At the DFT-HSE06 level, the Zr-Ca pair (Zr_Al–Ca_Al) in alpha-Al2O3 [R-3c] (charge +2, spin 1, about C1 symmetry, nucleus: Al with 6 O at 1.80 to 2.19 Å, 2.19 Å from the atom with the most spin) (remark: the isotropic part lacks core polarization) shows a ²⁷Al isotropic hyperfine coupling constant of -11.4 MHz and a b(²⁷Al) = (A∥ − A_iso)/2 of 0.29 MHz.